Calculated properties

formula, system, functional, remark, result
otherwise unpassivated Si(001)-(2×1) with Ge in the topmost layer, "reaction BH* → B* + H* (decomposition of an adsorbed fragment; the group's H moves to a surface Ge atom that is three or more bonds from its site) bridging neighbouring atoms of two dimers in one row (Ge and Ge), 2.36 nm² surface cell", transition-state theory on RPBE//r²SCAN+rVV10, "r2SCAN+rVV10 missed its lab check on barriers; a lower path may exist; a spin crossing wasn't calculated; a state with two lone dangling bonds may have a lower, spin-polarized form; the reference surface relaxed to a lower form; the surface rearranged as it relaxed", log10 of k in 1/s for the activated step at a temperature of 400 °C -4.1; log10 of k in 1/s for the activated step at a temperature of 600 °C 0.0; log10 of k in 1/s for the activated step at a temperature of 800 °C 2.5; log10 of k in 1/s for the activated step at a temperature of 1000 °C 4.3
(2×1)-reconstructed Si(100) carrying one H on every dimer atom, "etch step (*Si)2(*SiH)Si(OH) + H2O(g) + H2O(g) → (*Si)2Si(OH)2 + *SiH2 + H2O(g) (H2O breaking the Si-Si dimer bond, with a second H2O as the proton's relay), 1.18 nm² surface cell", transition-state theory on ωB97M-V//r²SCAN+rVV10 with a CCSD(T) cluster correction, r2SCAN+rVV10 missed its lab check on barriers, "log10 k (k in s⁻¹) at 25 °C, starting from the adsorbed state -11.9; log10 k (k in s⁻¹) at 250 °C, starting from the adsorbed state -2.0; log10 k (k in s⁻¹) at 600 °C, starting from the adsorbed state 3.2"
α-cristobalite SiO2(101) surface with a single-silanol density of 4.9 nm⁻², "reaction OH* + aniline → NHPh* + H2O (surface group's replacement), 1.63 nm² surface cell", transition-state theory on rev-vdW-DF2//r²SCAN+rVV10, not checked against measurements, "log10 k (s⁻¹) for barrier crossing from the adsorbed state, 300 °C -3.1; log10 k (s⁻¹) for barrier crossing from the adsorbed state, 400 °C -0.8"